Computed values

Task: estimate the r2SCAN result for the (101) surface of Hf4NbZn5 (space group P4/mmm) (6.5 Å film).
Answer: work function 4.1 eV

Q: What does PBEsol give for the (11-20) surface of Zr4AsN2S (space group P-6m2) (6.8 Å film)?
A: The work function is 3.4 eV.

Task: estimate the r2SCAN+rVV10 result for the (10-10) surface of C14 HfFe2 (12.6 Å film).
Answer: work function 4.0 eV

Q: What does TM give for a (001) surface slab of Cu2Al (about 8 Å thick ({0001} on the underlying hexagonal axes), with Ti for the outermost Al)?
A: The work function is 4.6 eV.